First-principles data

Formula, Space group, Case, Theory, Remark, Result, experiment
crystalline germanium (Fd-3m) doped to 1.4×10²¹ cm⁻³ with substitutional titanium (3.12 atomic percent), -, "non-SOC calculation, ordered array of neutral impurities, host at its undoped r2SCAN lattice constants, conduction band edge defined at L", r2SCAN, not checked against measurements, host-core-aligned shift of the valence band maximum (VBM) with doping -0.293 eV; spectral weight retained by the valence band edge 76 %; VBM weight on Ti 17 %; ΔEC on doping (host-core aligned) 0.119 eV; unfolded weight at the conduction band edge Ec 75 %; atom-projected weight of Ti at the conduction band edge EC 1.9 %, -
(465)-oriented Ni surface, No. 225, "stepped surface with (111) terraces, unreconstructed", PBEsol, not checked against measurements, surface formation energy 2.53 J/m^2, Ni (Fm-3m): mean surface energy 1.86 J/m²
Rh substituting for Pt next to a Se vacancy in free-standing monolayer 1T-PtSe2, -, -, r2SCAN+rVV10, "depends on the cell's size; a lower bound, as the guest's own compounds aren't counted; not checked against measurements", "formation energy of the neutral defect under Pt-rich conditions, with μ_Rh referenced to fcc Rh 1.62 eV; formation energy of the neutral defect under Se-rich conditions, with μ_Rh referenced to fcc Rh 1.09 eV", -
RhAl, No. 221, indium dopant on an aluminum site (In_Al), r2SCAN, not checked against measurements, "In impurity formation energy, referenced to bulk In and bulk Al 1.93 eV", -
TeO2 glass, -, "reaction Te-O + H2O → Te-OH + H-O of one molecule with one Te-O bond, for one representative 2.13 Å Te–O bond, attacked Te coordinated by 4 O, leaving O by 2 Te, Te–O–Te angle 132°", transition-state theory on r2SCAN+rVV10, not checked against measurements; a learned potential made the glass; other bonds change too; may be several orders of magnitude too high; no tunnelling or back reaction, "log₁₀ k (k in s⁻¹, from the reactant complex, 25 °C) -7.1; log10 of the rate in s⁻¹, normalized per bond, at the equilibrium gas loading for 1 bar and 25 °C -12.7", -
bixbyite In2O3, Ia-3, "Ru on In's site, on the In site with 6 O neighbours at a mean 2.18 Å, net spin 3 μB at charge +2 and 2 μB at charge +1", r2SCAN, such values missed their lab check, "reorganisation energy λ for q = +2, starting at the q = +1 equilibrium geometry 0.61 eV; SHR in charge state +2, from the geometry of charge state +1 12; effective vibrational energy ħΩ of the charge +2 state along the +2/+1 configuration coordinate 43 meV; reorganisation energy λ for q = +1, starting at the q = +2 equilibrium geometry 0.60 eV; SHR in charge state +1, from the geometry of charge state +2 12; effective vibrational energy ħΩ of the charge +1 state along the +2/+1 configuration coordinate 42 meV", -
"GaF3(01-12), fivefold site", -, "reaction Ga* + F* + Htfac(g) → Ga(tfac)* + HF(g) (tfac = trifluoroacetylacetonate) at a top Ga atom (originally bonded to 5 F), surface unit cell of 2.01 nm²", rev-vdW-DF2//r2SCAN+rVV10, not checked against measurements, ΔE_rxn for the ligand-uptake step -0.81 eV, -
IrO2, No. 136, tantalum dopant on an iridium site (Ta_Ir), PBEsol on r2SCAN geometries, not checked against measurements, "Ta impurity formation energy, referenced to bulk Ta and bulk Ir -5.70 eV", -
wurtzite ZnO, P63mc, "interstitial C, charge +1, 1 unpaired electron, no free-carrier scattering, 1e20 defects/cm³", HSE06 (partly with r2SCAN force constants) + T-matrix and Boltzmann transport, "the same calculation in r2SCAN missed its lab check on dopants that give free carriers; the defect's scattering is probably a little low; leaves out scattering by the defect's spin or reorientation; from a small supercell, whose images affect the defect strongly; rough, as an atom is too loosely held to be harmonic", mean phonon scattering rate at 1.5 THz due solely to defect-induced IFC changes 3.9 ns⁻¹; mean phonon scattering rate at 2 THz due solely to defect-induced IFC changes 29 ns⁻¹; mean phonon scattering rate at 3 THz due solely to defect-induced IFC changes 75 ns⁻¹; mean phonon scattering rate at 4 THz due solely to defect-induced IFC changes 70 ns⁻¹, -
amorphous InGaZnO_x (In/Ga/Zn molar ratio 2/1/2), -, "O atom (bonded to 1 Ga and 3 Zn; 3.54 Å from the defect) at interstitial H (charge -1; as a hydroxyl; nearest metals Zn at 2.4 Å, In at 2.5 Å, Zn at 2.6 Å, Zn at 3.0 Å and In at 3.0 Å)", HSE06 on r2SCAN geometries, "such values missed their lab check; a learned potential made the glass; it may ionize in a larger cell; metals trap two of the electrons, and in HSE06 such forms are almost never as stable as charge +1; includes a lasting rearrangement of the glass; the sign means little, as η is near 1", C_Q (e²qQ/h) of ¹⁷O 3.33 MHz, -
hydroxylated (101) face of α-cristobalite SiO2 with 4.9 OH nm⁻² present as single silanols, -, "band of the Ge-O stretch of OH bonded to Ge (mixed with the motion of the slab's own bonds; the lower in wavenumber of 2 such; one mode per cell) at the reacting site after the step Ge-O-H* + Hf(NMe2)4 → Ge-O-Hf(NMe2)3* + HNMe2 (earlier: GeCl4 binds at O-H and loses Cl as HCl, then H2O replaces the grafted group's Cl with OH, releasing HCl (three times)), 1.6 nm² supercell", rev-vdW-DF2, "such values missed their lab check in r2SCAN+rVV10; the product may have lower forms; less sure, as it couples to atoms that were held", harmonic normal-mode frequency 672 cm⁻¹, -
AlI3 adsorbed on Al/Co-terminated CoAl(110) precovered with 3.3 CH2CHCH2 per nm², -, 0.91 nm² cell, optB88-vdW//rev-vdW-DF2, the same calculation in rev-vdW-DF2 missed its lab check on clean surfaces, energy of adsorption (negative = exothermic) -1.92 eV, -
bare GaN(10-10), -, "C atom (bonded to H, 2 C and Mg; one of 4 alike) of intact adsorbed MgCp2, coverage 1.01 per nm²", PBEsol ΔSCF on r2SCAN+rVV10 geometries, "its lab check passed, but had no case like this; partly dissociated, with a bond stretched by over 18%", binding energy Eb of the carbon 1s level with respect to the vacuum level of the surface without adsorbates (calibrated to one measured line) 289.76 eV, -
amorphous InGaZnO_x (In/Ga/Zn molar ratio 2/3/1), -, metal with a share of the trapped electrons at an O vacancy holding one H (charge -1; with two electrons trapped on metals), r2SCAN, "such values missed their lab check, which had only other elements; a learned potential made the glass; some sites may ionize in a larger cell; some sites aren't minima in HSE06; some sites include a lasting rearrangement of the glass; most sites are probably less stable than at charge +1", average magnitude of C_Q = e²qQ/h for ¹¹⁵In over the 3 sites with In–O coordination number 5 224 MHz, -
gaseous AlMe2Br, -, name: bromodimethylaluminium, binary-encounter-Bethe (BEB) theory on G0W0 levels//ωB97X-D3(BJ), not checked against measurements, ionization rate constant Kiz for Maxwellian electrons at Te = 2 eV 3.7e-16 m³/s; ionization rate constant Kiz for Maxwellian electrons at Te = 3 eV 3.2e-15 m³/s; ionization rate constant Kiz for Maxwellian electrons at Te = 5 eV 2.1e-14 m³/s; ionization rate constant Kiz for Maxwellian electrons at Te = 10 eV 1.1e-13 m³/s, -
"CH2OH* on CH2CHCHCH2-precovered Ru(0001), 2.0 CH2CHCHCH2 nm⁻²", -, 1.02 nm² surface supercell, rev-vdW-DF2, -, net Bader charge of the adsorbate -0.34 e; ΔΦ_ads -0.21 eV; largest harmonic frequency of the adsorbed species 3431 cm⁻¹, -